## YScGa (No. 129)
r2SCAN results
computed band gap: 0.00 eV

## Zr3SeS (Cmcm)
HSE06 results
formation energy: -1.29 eV per atom